Crystal; Symmetry; Method; Remark; Computed excess of the optical onset over the energy gap [eV]; Absorption threshold for vertical transitions at α = 10 μm⁻¹ [eV]; α_dir(589 nm) [per μm]; Ideal solar cell efficiency for a 0.5 μm thick absorber with direct absorption only [%]
K₃Mg₂NpS₆; C2/m; r2SCAN shifted to the HSE06 gap; -; 0.33; 2.83; 0.91; 15.8
Na₂Y₂NpSe₆; C2/m; r2SCAN+rVV10 shifted to the HSE06 gap; -; 0.16; 3.00; 0.00; 9.9
KBiGeS3; P21/m; r2SCAN shifted to the HSE06 gap + SOC; -; 0.20; 2.08; 11; 26.4
LuTeAt; Pmmn; r2SCAN shifted to the HSE06 gap + SOC; -; 0.88; 2.63; 0.19; 11.0
Na₂BaNpBr₈; P2/m; r2SCAN+rVV10 shifted to the HSE06 gap; -; 0.26; 4.97; 0.15; 11.2
Cs₂UMo₃O₁₂; P2/c; r2SCAN+U shifted to the HSE06 gap; -; 0.82; 1.92; 11; 14.0
Pu₂BrCl₈; P1̄; r2SCAN+rVV10 shifted to the HSE06 gap; -; 0.08; 1.64; 5.4; 28.3
Pb₂VCl₆; R3̄; r2SCAN+U+rVV10 shifted to the HSE06 gap; -; 0.54; 5.17; 0.00; 5.0
Sr₃CaIrO₆; R3̄c; r2SCAN shifted to the HSE06 gap; -; 0.07; 1.48; 1.5; 20.1
KBiO2; C2/c; r2SCAN shifted to the HSE06 gap; -; 0.83; 4.14; 0.00; 2.4
AgBi₂O₄; P4/ncc; r2SCAN shifted to the HSE06 gap; -; 0.18; 1.99; 62; 15.6
Er4OsBr4; C2/c; r2SCAN+rVV10 shifted to the HSE06 gap; 4f levels left out; 0.21; 2.03; 12; 27.6
Na₂TlVCl₆; P1; r2SCAN+U+rVV10 shifted to the HSE06 gap; -; 0.11; 4.37; 0.00; 6.6
RbTlAgF₃; P2₁/m; r2SCAN shifted to the HSE06 gap; -; 0.74; 3.08; 0.00; 3.1
Mg₂Hg₂RuO₆; C2/m; r2SCAN shifted to the HSE06 gap; -; 0.39; 2.75; 0.00; 9.5
BaSn₂S₃; Pm; r2SCAN+rVV10 shifted to the HSE06 gap; -; 0.14; 2.12; 9.5; 28.6